LaSbTe$_3$(001) (space group Pnma) | r²SCAN+rVV10 | γ$_{surf}$ 0.4 J/m2
SrAcGaTiO$_6$(001) (space group P4/nmm) | DFT-r2SCAN | γ$_{surf}$ 1.3 J/m2
CaDyLuTa$_2$WN$_6$(310) (space group C222$_1$) | DFT-r2SCAN | γ$_{surf}$ 2.1 J/m2
Ca$_2$Ir$_3$In(0001) (space group R$\bar{3}$m) | DFT-r2SCAN | γ$_{surf}$ 1.1 J/m2
Ba$_3$Sb(001) (space group C2/m) | r²SCAN+rVV10 | γ$_{surf}$ 0.5 J/m2
Rb$_2$SnTe$_4$(101) (space group Pnma) | DFT-r2SCAN | γ$_{surf}$ 0.2 J/m2
MgAl$_3$GeN$_5$(10$\bar{1}$) (space group P2$_1$) | DFT-PBEsol | γ$_{surf}$ 2.1 J/m2
BaYAlTiO$_6$(20$\bar{1}$) (space group Cm) | DFT-r2SCAN | γ$_{surf}$ 1.3 J/m2
PbSn$_3$O$_8$(11$\bar{1}$) (space group P2) | r²SCAN+rVV10 | γ$_{surf}$ 1.6 J/m2
Ta$_2$CN(20$\bar{2}$1) (space group P6$_3$/mmc) | DFT-r2SCAN | γ$_{surf}$ 2.7 J/m2
AgZn2AlTe4 (space group I-42m), (001) surface | r²SCAN+rVV10 | γ$_{surf}$ 0.5 J/m2
LiMgGeSi2N5 (space group P21), (10-1) surface | DFT-r2SCAN | γ$_{surf}$ 1.4 J/m2
ZnGa$_2$SiN$_4$(110) (space group I$\bar{4}$) | DFT-r2SCAN | γ$_{surf}$ 3.2 J/m2
Al$_3$BS$_6$(10$\bar{1}$) (space group Pc) | DFT-r2SCAN | γ$_{surf}$ 0.4 J/m2
LiBeP(11$\bar{2}$0) (space group R3m) | r²SCAN+rVV10 | γ$_{surf}$ 0.8 J/m2
Sb$_4$TeSe$_5$(201) (space group P2$_1$/m) | r²SCAN+rVV10 | γ$_{surf}$ 0.3 J/m2
TiNb2Cu (space group P4/nmm), (110) surface | DFT-r2SCAN | γ$_{surf}$ 2.0 J/m2
Ba6SrBi3F8 (space group P4/mmm), (103) surface | DFT-PBEsol | γ$_{surf}$ 0.5 J/m2
Co$_2$FeSi(110) (space group Fm$\bar{3}$m) | DFT-r2SCAN | γ$_{surf}$ 2.3 J/m2
full-Heusler Co$_2$MnAl(331) | DFT-r2SCAN | γ$_{surf}$ 2.5 J/m2
CaY$_2$S$_3$(10$\bar{1}$) (space group C2/m) | DFT-r2SCAN | γ$_{surf}$ 0.7 J/m2
copper(I) borate(01$\bar{1}$2) (space group R$\bar{3}$c) | r²SCAN+U (remark: may be polar) | γ$_{surf}$ 0.6 J/m2
Hg2PoSe (space group P2/m), (10-1) surface | r²SCAN+rVV10 | γ$_{surf}$ 0.3 J/m2
V$_2$Be$_3$Zn(10$\bar{1}$1) (space group P6$_3$/mmc) | DFT-PBEsol | γ$_{surf}$ 2.9 J/m2